Computed values

With PBE+U, we obtain for the (001) facet of tetragonal scheelite BVO (space group No. 88) (11.6 Å thick film) a theoretical direct gap Eg,dir of 2.378 eV.